Calculated properties

When monoclinic neodymium tungstate (No. 15) is calculated with HSE06 (remark: 4f levels left out), the theoretical direct gap E_g^dir is 5.36 eV and the theoretical electronic band gap E_g with SOC included is 5.23 eV.

We ran r²SCAN on the (110) surface of Sr3Pt4In4 (Immm) and found that its work function is 2.77 eV.

When the (0001) facet of rhombohedral Cu₃Ir (No. 166) (slab: large) is calculated with RPBE, the RPBE ΔE_ads(*S) is -1.795 eV.

We ran r²SCAN+rVV10 on the (111̄) facet of monoclinic MoCu₂Br₆ (No. 12) and found that its specific surface energy is 0.22 J/m2.

In the lab, BaMoO4 (I41/a) shows an optical gap of 4.47 eV (scheelite, powder, ball-milled 30 min at 850 rpm, crystallite size 27 nm, UV-Vis absorption). We ran DD-r²SCANH with spin-orbit coupling on tetragonal barium molybdate and found that its theoretical band gap is 7.01 eV.

When CuAsO4 (C2/c) is calculated with r²SCAN, the enthalpy of formation is -0.96 eV atom⁻¹.

We ran r²SCAN+rVV10 on the (201̄) facet of monoclinic Al₇Ni₄La₃ (No. 12) (NM calculation) and found that its work function is 3.72 eV.

When cubic AlSr₃O (No. 221) is calculated with r²SCAN, the magnetic moment is 0.00 μ_B/atom.